Relaxed structures from a DFT study of interstitial O near the interface of amorphous HfO2 on monolayer MoS2

They can include metastable forms and reference structures, such as a clean host or a free molecule. Learned potentials proposed many of the starting structures, and made any amorphous part.

A periodic cell (H8Hf46Mo16O97S32), relaxed in r2SCAN+rVV10:
199
Lattice="12.6898 0 0 0 10.9897 0 0 0 19.6023" pbc="T T T"
S 1.406 1.421 1.528
S 4.551 1.427 1.536
S 7.72 1.422 1.497
S 10.926 1.429 1.52
S 9.338 4.147 1.509
S 6.136 4.162 1.52
S 12.519 4.153 1.517
S 1.412 6.908 1.516
S 7.723 6.91 1.492
S 10.925 6.893 1.472
S 2.998 9.677 1.523
S 6.138 9.674 1.533
S 9.335 9.686 1.491
S 12.531 9.668 1.476
S 2.98 4.164 1.562
S 4.541 6.932 1.559
Mo 9.324 5.998 3.036
Mo 7.736 8.743 3.046
Mo 10.936 8.737 3.013
Mo 2.976 0.506 3.099
Mo 6.148 0.51 3.083
Mo 9.317 0.513 3.051
Mo 12.504 0.49 3.067
Mo 1.394 3.243 3.105
Mo 4.57 3.25 3.103
Mo 7.738 3.253 3.058
Mo 10.922 3.257 3.081
Mo 2.98 5.999 3.106
Mo 6.153 6.001 3.072
Mo 12.507 5.995 3.059
Mo 1.406 8.742 3.06
Mo 4.569 8.757 3.1
S 1.367 1.398 4.639
S 7.739 1.428 4.625
S 10.892 1.407 4.623
S 6.173 4.176 4.632
S 9.322 4.182 4.617
S 12.495 4.185 4.641
S 1.388 6.919 4.639
S 4.583 6.917 4.65
S 7.752 6.921 4.606
S 10.9 6.917 4.578
S 9.345 9.635 4.552
S 12.503 9.632 4.59
S 2.971 9.656 4.649
S 6.175 9.662 4.644
S 4.568 1.417 4.658
S 2.99 4.166 4.672
H 9.041 10.105 6.658
H 11.272 7.412 6.998
H 9.03 3.413 7.142
O 2.457 1.989 7.207
O 12.082 2.567 7.327
O 11.918 10.642 7.277
O 9.161 10.787 7.33
H 6.291 5.44 7.394
O 12.152 7.486 7.388
Hf 10.748 1.181 7.53
O 6.689 6.317 7.531
O 1.578 4.742 7.611
O 3.621 6.628 7.556
O 5.314 3.877 7.729
O 4.303 9.749 7.811
O 8.944 2.821 7.908
O 1.908 9.732 7.974
O 5.156 1.072 8.21
Hf 3.588 4.746 8.22
Hf 3.089 0.466 8.288
Hf 1.053 2.825 8.345
O 11.043 4.948 8.38
Hf 12.668 9.267 8.432
O 7.562 8.967 8.453
Hf 6.566 2.596 8.609
Hf 0.109 5.806 8.578
Hf 3.274 8.167 8.669
Hf 5.979 10.202 8.803
O 1.308 7.476 9.087
O 7.493 0.682 9.201
O 1.021 1.092 9.309
Hf 7.179 7.044 9.253
O 10.476 0.717 9.424
O 9.1 6.414 9.412
O 10.7 8.839 9.402
Hf 9.104 10.054 9.379
O 3.005 3.197 9.531
O 7.439 4.413 9.531
Hf 9.581 4.384 9.614
O 5.274 8.043 9.589
O 0.692 4.247 9.988
O 3.624 5.617 10.081
O 3.144 0.132 10.281
O 12.155 6.53 10.431
O 0.454 9.664 10.384
O 5.923 2.55 10.474
O 11.141 3.194 10.569
O 5.789 10.565 10.727
O 3.057 8.251 10.83
O 8.427 8.544 10.828
Hf 10.189 7.345 10.932
O 8.564 2.663 10.969
O 6.511 6.243 11.097
Hf 1.157 0.491 11.205
Hf 0.879 7.872 11.205
Hf 7.108 1.072 11.346
Hf 10.316 1.567 11.303
O 8.89 10.937 11.268
Hf 2.784 4.04 11.353
O 10.227 5.325 11.389
Hf 4.597 6.87 11.384
Hf 6.784 4.183 11.513
Hf 12.165 4.686 11.645
Hf 4.03 10.14 11.791
O 1.469 5.571 11.956
O 1.754 2.307 12.074
O 11.626 8.245 12.124
O 12.035 0.747 12.202
O 4.797 4.454 12.174
O 5.255 8.593 12.469
O 2.1 10.263 12.522
Hf 8.24 9.321 12.738
O 4.51 0.647 12.931
O 6.788 2.481 12.977
O 8.145 4.687 12.998
O 9.271 7.396 12.96
O 1.465 7.926 13.081
O 7.147 10.943 13.085
O 9.787 1.705 13.277
O 3.733 6.621 13.271
O 12.289 3.593 13.36
O 9.937 9.839 13.509
O 2.721 4.076 13.624
O 12.172 6.165 13.669
Hf 1.744 6.106 14.026
Hf 11.034 7.959 14.046
Hf 11.158 0.369 14.141
Hf 1.305 2.608 14.14
O 5.993 6.037 14.217
Hf 5.843 1.021 14.298
Hf 8.505 3.027 14.254
Hf 4.57 4.582 14.432
Hf 8.045 6.285 14.355
Hf 5.07 7.887 14.375
O 7.255 8.314 14.395
Hf 1.589 9.475 14.413
O 12.228 9.602 14.567
O 1.679 0.544 14.703
O 3.514 9.088 14.949
O 4.735 2.619 15.065
O 9.979 6.191 15.123
Hf 11.532 4.784 15.172
O 5.968 10.084 15.216
O 12.401 1.778 15.34
O 0.895 4.558 15.325
O 10.143 3.283 15.438
O 1.319 7.55 15.428
O 7.472 1.808 15.495
O 7.782 4.534 15.474
O 3.325 5.772 15.558
O 10.136 0.547 15.802
O 9.864 8.726 15.892
O 5.005 10.967 15.913
O 2.221 2.591 16.101
O 11.954 6.536 16.446
O 5.254 7.867 16.412
O 7.853 6.896 16.47
O 5.265 4.545 16.597
Hf 7.134 8.826 16.643
O 1.585 9.675 16.723
Hf 1.226 0.732 16.755
Hf 11.168 2.1 17.028
Hf 3.756 9.516 16.974
Hf 4.197 2.441 17.059
Hf 10.136 7.115 17.107
O 8.02 10.55 17.142
O 11.782 4.09 17.151
Hf 1.18 3.981 17.291
Hf 7.18 5.061 17.306
Hf 0.77 7.707 17.291
O 12.014 0.134 17.412
Hf 10.204 10.206 17.357
O 3.199 0.577 17.483
Hf 7.701 1.57 17.471
Hf 3.766 5.941 17.499
O 1.565 5.892 17.899
O 3.015 7.863 17.886
O 5.781 1.675 17.973
O 0.475 2.228 18.02
O 3.222 3.96 18.048
O 11.538 8.47 17.952
O 7.883 3.447 18.093
O 5.637 9.554 18.082
O 9.696 1.267 18.187
O 8.845 8.509 18.237
O 9.144 5.689 18.256
H 5.823 10.435 18.442
O 5.667 6.072 18.522
H 9.52 4.891 18.647
H 5.825 6.815 19.114
H 8.695 8.31 19.168

A periodic cell (H8Hf46Mo16O97S32), relaxed in r2SCAN+rVV10:
199
Lattice="12.6898 0 0 0 10.9897 0 0 0 19.6023" pbc="T T T"
S 1.382 1.465 1.539
S 4.532 1.473 1.546
S 7.705 1.468 1.514
S 10.904 1.474 1.538
S 6.12 4.205 1.529
S 9.318 4.193 1.526
S 12.495 4.196 1.529
S 10.902 6.941 1.487
S 1.39 6.952 1.517
S 4.532 6.976 1.55
S 7.707 6.957 1.503
S 2.977 9.722 1.526
S 9.314 9.735 1.508
S 12.504 9.716 1.489
S 2.959 4.208 1.565
S 6.126 9.729 1.553
Mo 10.913 8.784 3.031
Mo 12.482 0.537 3.083
Mo 2.955 0.551 3.106
Mo 6.129 0.56 3.099
Mo 9.299 0.559 3.072
Mo 1.375 3.289 3.114
Mo 4.549 3.298 3.11
Mo 7.718 3.299 3.074
Mo 10.902 3.301 3.098
Mo 2.965 6.046 3.103
Mo 6.134 6.048 3.077
Mo 9.303 6.044 3.052
Mo 12.487 6.04 3.068
Mo 1.385 8.787 3.064
Mo 4.55 8.8 3.1
Mo 7.721 8.791 3.062
S 1.349 1.444 4.649
S 7.717 1.477 4.642
S 10.872 1.454 4.646
S 6.148 4.224 4.643
S 9.302 4.229 4.632
S 1.373 6.964 4.641
S 4.564 6.964 4.649
S 7.728 6.966 4.619
S 10.882 6.961 4.591
S 9.326 9.683 4.58
S 12.488 9.677 4.603
S 4.543 1.465 4.668
S 2.971 4.217 4.676
S 12.478 4.23 4.653
S 2.953 9.698 4.65
S 6.151 9.708 4.654
H 8.971 10.187 6.719
H 9.026 3.391 7.035
H 11.266 7.394 6.992
O 2.446 2.021 7.218
O 11.802 10.686 7.288
O 12.017 2.593 7.36
O 12.143 7.526 7.376
O 9.053 10.874 7.391
H 6.281 5.376 7.486
O 3.599 6.617 7.522
Hf 10.653 1.246 7.612
O 1.549 4.761 7.621
O 6.816 6.179 7.62
O 8.984 2.844 7.838
O 4.26 9.767 7.799
O 5.321 3.917 7.855
O 1.864 9.762 7.928
Hf 3.539 4.748 8.235
O 11.039 5.092 8.188
Hf 3.023 0.487 8.309
O 5.108 1.091 8.268
Hf 0.999 2.851 8.344
O 7.538 9.042 8.434
Hf 12.62 9.312 8.373
Hf 0.114 5.849 8.598
Hf 3.245 8.163 8.622
Hf 6.527 2.599 8.722
Hf 5.93 10.229 8.766
O 1.296 7.53 9.079
Hf 7.198 7.152 9.238
O 7.419 0.734 9.342
O 1.006 1.101 9.294
O 9.094 6.481 9.367
O 10.653 8.875 9.406
Hf 9.064 10.087 9.439
O 10.364 0.761 9.508
Hf 9.671 4.517 9.472
O 5.244 7.968 9.503
O 2.921 3.201 9.553
O 7.669 4.077 9.728
O 0.418 4.195 9.902
O 3.497 5.628 10.057
O 3.111 0.117 10.305
O 0.374 9.725 10.319
O 12.212 6.566 10.475
O 5.856 2.553 10.604
O 10.833 3.185 10.64
O 5.728 10.362 10.706
O 3.073 8.278 10.793
Hf 10.192 7.396 10.945
O 8.393 8.539 10.851
O 6.577 6.17 10.976
Hf 1.105 0.504 11.194
Hf 0.846 7.998 11.185
O 10.233 5.401 11.297
Hf 4.647 6.78 11.294
O 8.763 10.906 11.348
Hf 6.849 0.967 11.434
Hf 2.905 3.948 11.423
Hf 10.162 1.529 11.465
Hf 6.85 4.18 11.663
Hf 12.128 4.668 11.685
O 8.25 2.458 11.781
Hf 3.959 9.972 11.754
O 4.807 4.551 12.047
O 1.477 5.27 12.025
O 1.767 2.25 12.096
O 11.606 8.299 12.133
O 11.969 0.718 12.179
O 5.266 8.461 12.444
O 1.984 10.132 12.437
O 4.783 1.056 12.551
Hf 8.23 9.307 12.801
O 8.312 4.737 13.031
O 9.25 7.412 12.989
O 3.658 6.618 13.076
O 1.409 7.799 13.051
O 7.118 10.978 13.238
O 12.274 3.5 13.361
O 9.903 1.639 13.469
O 6.395 2.997 13.51
O 12.071 6.062 13.536
O 4.338 10.976 13.51
O 9.932 9.818 13.555
O 2.942 3.871 13.686
Hf 1.885 6.011 13.99
O 6.037 5.886 14.075
Hf 11.048 7.879 14.073
Hf 11.242 0.289 14.198
Hf 1.334 2.564 14.15
Hf 8.504 2.997 14.2
Hf 4.976 7.626 14.33
Hf 4.849 4.196 14.412
Hf 8.051 6.279 14.398
O 7.159 8.327 14.42
Hf 1.609 9.379 14.386
O 1.622 0.482 14.647
Hf 5.896 0.872 14.59
O 12.261 9.48 14.608
O 3.57 9.052 14.865
Hf 11.545 4.732 15.115
O 9.979 6.135 15.13
O 4.619 2.277 15.26
O 0.958 4.513 15.261
O 12.425 1.752 15.374
O 3.572 5.81 15.384
O 1.462 7.457 15.374
O 7.548 1.726 15.546
O 10.129 3.277 15.466
O 7.816 4.504 15.491
O 10.201 0.473 15.85
O 5.716 10.321 15.822
O 9.881 8.675 15.902
O 2.207 2.521 16.143
O 11.991 6.606 16.251
O 5.255 7.746 16.353
O 7.838 6.881 16.485
O 5.318 4.368 16.55
Hf 7.096 8.838 16.611
O 1.639 9.626 16.631
Hf 1.241 0.674 16.735
Hf 3.91 9.464 16.872
Hf 11.19 2.081 17.036
O 11.82 4.107 17.118
Hf 10.176 7.063 17.092
Hf 4.187 2.368 17.204
Hf 0.825 7.697 17.21
O 8.086 10.476 17.229
Hf 1.199 3.949 17.271
Hf 7.211 5.002 17.307
O 12.071 0.081 17.439
O 3.289 0.466 17.392
Hf 3.81 5.952 17.367
Hf 10.253 10.139 17.392
Hf 7.747 1.503 17.528
O 1.603 5.892 17.784
O 3.077 7.859 17.796
O 11.612 8.391 17.937
O 5.806 1.541 17.982
O 0.481 2.204 18.025
O 3.228 3.99 18.029
O 7.861 3.389 18.145
O 9.745 1.243 18.215
O 9.177 5.615 18.217
O 5.668 9.272 18.2
O 8.958 8.436 18.271
O 5.65 6.021 18.47
H 9.551 4.819 18.613
H 5.889 10.092 18.663
H 5.801 6.873 18.901
H 8.817 8.191 19.191

A periodic cell (H8Hf46Mo16O97S32, charge -1, net moment 1 μB), relaxed in r2SCAN+rVV10:
199
Lattice="12.6898 0 0 0 10.9897 0 0 0 19.6023" pbc="T T T"
S 1.285 1.404 1.541
S 4.441 1.41 1.546
S 7.616 1.407 1.522
S 9.226 4.137 1.532
S 12.396 4.14 1.538
S 6.026 4.153 1.53
S 1.294 6.893 1.528
S 7.613 6.902 1.511
S 10.81 6.887 1.496
S 2.882 9.66 1.535
S 9.216 9.681 1.535
S 12.407 9.657 1.5
S 10.809 1.417 1.556
S 2.861 4.148 1.563
S 4.431 6.915 1.563
S 6.028 9.662 1.563
Mo 10.819 8.725 3.046
Mo 2.861 0.493 3.108
Mo 6.035 0.497 3.103
Mo 9.204 0.504 3.092
Mo 12.39 0.477 3.091
Mo 1.28 3.229 3.116
Mo 4.454 3.238 3.107
Mo 7.623 3.243 3.076
Mo 10.808 3.247 3.111
Mo 2.867 5.982 3.111
Mo 6.038 5.99 3.086
Mo 9.209 5.988 3.057
Mo 12.391 5.982 3.079
Mo 1.29 8.729 3.074
Mo 4.453 8.74 3.114
Mo 7.621 8.731 3.075
S 6.051 4.165 4.642
S 9.203 4.174 4.639
S 7.634 6.906 4.627
S 10.784 6.9 4.601
S 9.226 9.621 4.594
S 12.393 9.619 4.615
S 1.257 1.386 4.654
S 4.451 1.406 4.668
S 7.617 1.421 4.652
S 10.787 1.399 4.66
S 2.876 4.148 4.675
S 12.389 4.172 4.665
S 1.28 6.903 4.652
S 4.462 6.901 4.667
S 2.857 9.644 4.657
S 6.054 9.648 4.665
H 8.845 10.145 6.729
O 2.419 1.9 7.112
H 9.002 3.357 7.066
H 11.086 7.34 7.121
O 12.023 7.451 7.327
O 11.889 10.624 7.311
H 6.262 5.485 7.397
O 9.095 10.811 7.375
O 12.112 2.494 7.454
O 6.679 6.353 7.527
Hf 10.722 1.154 7.567
O 1.684 4.627 7.628
O 4.359 9.664 7.58
O 5.325 3.853 7.709
O 3.678 6.54 7.82
O 1.859 9.676 7.838
O 8.929 2.79 7.853
Hf 3.1 0.358 8.125
O 10.975 4.971 8.128
O 5.141 1.081 8.18
Hf 1.129 2.734 8.399
Hf 3.644 4.652 8.394
Hf 0.103 5.728 8.433
Hf 12.621 9.172 8.4
O 7.447 9.047 8.486
Hf 6.598 2.611 8.61
Hf 3.25 8.236 8.656
O 1.275 7.415 8.934
Hf 5.81 10.231 8.909
Hf 7.161 7.109 9.241
O 7.392 0.743 9.276
O 9.097 6.475 9.317
O 1.313 0.948 9.36
Hf 9.62 4.45 9.45
O 10.626 8.89 9.377
Hf 8.994 10.098 9.427
O 10.409 0.708 9.458
O 3.062 2.933 9.542
O 7.517 4.402 9.467
O 5.243 8.027 9.617
O 0.518 4.205 9.808
O 3.66 10.502 9.92
O 12.072 6.516 10.226
O 3.952 5.123 10.345
O 0.45 9.55 10.329
O 5.856 2.737 10.472
O 11.032 3.176 10.466
O 2.981 7.937 10.734
O 8.422 8.541 10.824
Hf 10.18 7.359 10.869
O 6.07 10.347 10.9
O 8.464 2.666 11.028
O 6.57 6.238 11.095
Hf 0.902 7.665 11.136
Hf 1.019 0.331 11.223
Hf 10.207 1.609 11.312
O 10.204 5.329 11.29
Hf 4.568 6.8 11.305
O 8.79 10.982 11.337
Hf 6.961 1.118 11.449
Hf 3.693 3.112 11.45
Hf 7.022 4.241 11.549
Hf 12.183 4.661 11.512
O 1.264 5.702 11.895
Hf 4.203 10.221 11.866
O 4.678 1.306 11.971
O 11.974 0.72 12.135
O 1.936 2.047 12.051
O 11.639 8.144 12.081
O 2.192 10.213 12.358
O 5.196 4.228 12.471
O 5.179 8.531 12.486
Hf 8.209 9.327 12.721
O 9.237 7.417 12.983
O 1.523 7.935 13.014
O 6.961 2.399 13.122
O 8.275 4.709 13.104
O 12.403 3.563 13.204
O 3.792 6.481 13.203
O 7.047 10.878 13.21
O 9.855 1.756 13.317
O 2.874 3.944 13.459
O 9.925 9.857 13.478
O 4.298 0.106 13.719
O 12.171 6.2 13.757
Hf 1.761 6.073 13.886
Hf 1.372 2.591 14.018
Hf 11.035 7.956 14.005
Hf 11.182 0.36 14.13
Hf 8.562 3.037 14.341
O 6.058 5.985 14.307
Hf 5.06 7.757 14.345
Hf 1.644 9.445 14.341
Hf 8.08 6.326 14.442
O 7.195 8.355 14.421
Hf 5.972 0.903 14.542
Hf 4.655 4.502 14.46
O 12.272 9.586 14.467
O 1.654 0.513 14.578
O 3.558 9.022 14.915
O 4.851 2.532 15.122
O 0.969 4.535 15.222
Hf 11.6 4.823 15.208
O 10.02 6.221 15.169
O 12.458 1.787 15.285
O 1.349 7.514 15.352
O 10.237 3.306 15.482
O 3.376 5.746 15.507
O 7.581 1.798 15.641
O 7.857 4.551 15.571
O 10.194 0.537 15.802
O 5.784 10.333 15.787
O 9.95 8.746 15.889
O 2.323 2.583 16.006
O 5.272 7.806 16.393
O 12.018 6.481 16.525
O 7.88 6.961 16.523
Hf 1.313 0.719 16.637
O 5.317 4.515 16.636
Hf 7.111 8.916 16.634
O 1.662 9.676 16.616
Hf 3.919 9.501 16.873
Hf 11.281 2.099 17.006
Hf 4.261 2.452 17.082
Hf 10.208 7.137 17.125
Hf 1.294 3.973 17.206
O 11.913 4.07 17.16
Hf 0.868 7.719 17.223
O 3.362 0.531 17.265
O 8.114 10.541 17.27
O 12.114 0.141 17.364
Hf 7.217 5.093 17.368
Hf 3.82 5.976 17.443
Hf 10.3 10.199 17.355
Hf 7.776 1.573 17.603
O 1.676 5.899 17.833
O 3.069 7.914 17.818
O 11.66 8.504 17.909
O 5.808 1.581 17.954
O 0.634 2.205 17.951
O 3.272 3.96 18.045
O 9.806 1.328 18.195
O 7.812 3.466 18.229
O 9.225 5.656 18.227
O 5.678 9.384 18.208
O 9.027 8.512 18.297
O 5.684 6.134 18.544
H 9.608 4.862 18.616
H 5.877 10.241 18.613
H 5.826 7.002 18.943
H 8.921 8.363 19.24

A periodic cell (H8Hf46Mo16O97S32), relaxed in r2SCAN+rVV10:
199
Lattice="12.6898 0 0 0 10.9897 0 0 0 19.6023" pbc="T T T"
S 1.268 1.378 1.537
S 4.426 1.383 1.537
S 7.606 1.381 1.514
S 6.013 4.126 1.525
S 9.216 4.114 1.532
S 12.381 4.115 1.537
S 1.277 6.868 1.526
S 7.603 6.876 1.51
S 10.796 6.862 1.499
S 2.865 9.632 1.529
S 12.392 9.63 1.502
S 9.204 9.652 1.537
S 10.796 1.392 1.557
S 2.845 4.12 1.558
S 4.416 6.888 1.558
S 6.015 9.63 1.552
Mo 10.805 8.7 3.049
Mo 2.847 0.466 3.1
Mo 6.022 0.468 3.092
Mo 9.19 0.478 3.09
Mo 12.376 0.45 3.091
Mo 1.266 3.203 3.112
Mo 4.44 3.211 3.1
Mo 7.609 3.216 3.071
Mo 10.795 3.222 3.111
Mo 2.852 5.955 3.105
Mo 6.024 5.963 3.08
Mo 9.195 5.962 3.06
Mo 12.378 5.957 3.08
Mo 1.276 8.703 3.073
Mo 4.439 8.714 3.107
Mo 7.606 8.704 3.072
S 1.245 1.359 4.647
S 7.6 1.394 4.645
S 6.036 4.137 4.636
S 9.187 4.146 4.638
S 1.27 6.877 4.648
S 7.617 6.879 4.625
S 10.772 6.875 4.605
S 9.209 9.597 4.593
S 12.381 9.594 4.616
S 4.439 1.377 4.657
S 10.773 1.373 4.66
S 2.865 4.122 4.669
S 12.377 4.146 4.663
S 4.448 6.875 4.66
S 2.846 9.619 4.651
S 6.038 9.623 4.658
H 8.829 10.149 6.72
H 11.188 7.356 7.037
O 2.418 1.908 7.101
H 8.993 3.341 7.061
O 12.101 7.46 7.335
O 11.902 10.632 7.334
H 6.267 5.467 7.41
O 9.102 10.795 7.378
O 12.105 2.496 7.465
Hf 10.715 1.156 7.558
O 1.681 4.631 7.626
O 6.68 6.333 7.557
O 4.377 9.647 7.567
O 5.316 3.848 7.73
O 3.694 6.558 7.836
O 1.869 9.658 7.834
O 8.942 2.791 7.862
Hf 3.099 0.35 8.074
O 5.125 1.077 8.178
O 10.997 4.984 8.152
Hf 1.127 2.735 8.389
Hf 3.631 4.668 8.371
Hf 12.635 9.188 8.413
Hf 0.119 5.739 8.456
O 7.446 9.049 8.487
Hf 6.569 2.6 8.643
Hf 3.271 8.25 8.682
Hf 5.817 10.241 8.9
O 1.325 7.412 9.018
Hf 7.164 7.122 9.247
O 7.384 0.736 9.286
O 9.083 6.449 9.335
O 1.347 0.95 9.354
Hf 9.624 4.439 9.445
O 10.634 8.874 9.383
Hf 9.008 10.082 9.42
O 10.402 0.703 9.453
O 3.06 2.954 9.538
O 7.501 4.34 9.499
O 5.247 8.025 9.65
O 0.531 4.197 9.82
O 3.663 10.464 9.865
O 12.079 6.519 10.243
O 3.87 5.148 10.347
O 0.466 9.574 10.344
O 5.787 2.671 10.527
O 11.029 3.172 10.468
O 3.054 8.058 10.84
O 8.417 8.528 10.825
Hf 10.181 7.347 10.877
O 6.02 10.365 10.909
O 8.453 2.636 11.048
O 6.576 6.207 11.083
Hf 1.022 0.365 11.225
Hf 0.894 7.686 11.164
Hf 10.209 1.6 11.302
O 10.214 5.32 11.296
Hf 4.605 6.742 11.339
O 8.791 10.961 11.335
Hf 3.642 3.195 11.432
Hf 6.983 1.087 11.47
Hf 12.193 4.662 11.512
Hf 7.019 4.207 11.565
Hf 4.123 9.973 11.736
O 1.271 5.723 11.906
O 1.943 2.086 12.049
O 11.979 0.742 12.136
O 4.66 1.252 12.062
O 11.643 8.149 12.083
O 5.167 4.288 12.448
O 2.194 10.261 12.374
O 5.28 8.478 12.482
Hf 8.206 9.314 12.728
O 9.24 7.418 12.99
O 1.528 7.961 13.032
O 6.936 2.422 13.125
O 8.277 4.718 13.098
O 12.412 3.586 13.221
O 3.785 6.51 13.218
O 7.072 10.889 13.236
O 4.392 0.439 13.278
O 9.845 1.757 13.308
O 2.872 3.974 13.467
O 9.924 9.859 13.476
O 12.191 6.231 13.784
Hf 1.758 6.091 13.904
Hf 1.381 2.61 14.036
Hf 11.036 7.973 14.018
Hf 11.171 0.371 14.128
Hf 8.586 3.063 14.329
O 6.061 5.988 14.308
Hf 5.059 7.76 14.36
O 7.201 8.362 14.444
Hf 1.641 9.467 14.358
Hf 4.656 4.51 14.475
Hf 8.085 6.335 14.453
O 12.274 9.613 14.465
O 1.722 0.542 14.592
Hf 6.045 0.939 14.594
O 3.602 9.134 14.83
O 4.839 2.514 15.115
O 0.978 4.551 15.24
Hf 11.61 4.839 15.215
O 10.026 6.23 15.179
O 12.476 1.781 15.283
O 1.383 7.537 15.369
O 10.251 3.312 15.47
O 3.393 5.763 15.514
O 7.604 1.82 15.634
O 7.869 4.559 15.571
O 5.741 10.345 15.727
O 10.2 0.556 15.802
O 9.978 8.749 15.882
O 2.33 2.611 16.023
O 5.253 7.827 16.393
O 12.031 6.497 16.536
O 7.875 6.971 16.53
Hf 1.324 0.739 16.645
O 5.324 4.506 16.627
Hf 7.104 8.92 16.636
O 1.675 9.693 16.604
Hf 3.909 9.525 16.853
Hf 11.29 2.104 17.007
Hf 4.265 2.469 17.092
Hf 10.219 7.15 17.136
Hf 1.295 3.99 17.227
O 11.912 4.078 17.161
Hf 0.874 7.733 17.239
O 8.11 10.556 17.206
O 3.367 0.548 17.271
O 12.123 0.146 17.356
Hf 7.229 5.096 17.372
Hf 10.309 10.208 17.351
Hf 3.821 5.993 17.456
Hf 7.797 1.58 17.615
O 1.683 5.916 17.845
O 3.069 7.933 17.808
O 5.825 1.573 17.925
O 11.659 8.518 17.919
O 0.632 2.216 17.955
O 3.279 3.979 18.055
O 9.816 1.315 18.197
O 7.829 3.467 18.224
O 9.224 5.668 18.226
O 5.66 9.462 18.171
O 9.013 8.541 18.276
O 5.691 6.124 18.532
H 5.843 10.339 18.544
H 9.61 4.889 18.644
H 5.844 6.938 19.027
H 8.907 8.423 19.225
